Calculated properties

According to mBEEF, a Ba atom occupying a K lattice site (Ba_K) in trigonal K2NaRhH6 (P-3m1, no. 164) (1/12 substitution) (remark: doubtful: it includes the strain energy of another functional's geometry) has a substitutional energy of 0.16 eV.
At the MS0 level, Cd substituting for Nb in NbTe4 (C2/c) (1 in 6) (remark: doubtful: it includes the strain energy of another functional's geometry) shows a substitutional energy of 2.41 eV.